When monoclinic PdCo2P2O8 in P21/c, #14 is calculated with DFT-r2SCAN, the largest spin moment on one atom is 2.750 μB.